DFT results

F_i in a-HfO2/a-SiO2 between TiN(001) electrodes (+1.7 O/nm²), 11.1 Å from the electrode's outer plane at interface 1 (with the amorphous HfO2) and 1.1 Å from the boundary between the oxides, in the amorphous HfO2, 8.6×10¹³ per cm² by HSE06 (remark: one site in one model; the charge is unsure) -> charge state at the electrode's Fermi level -1 e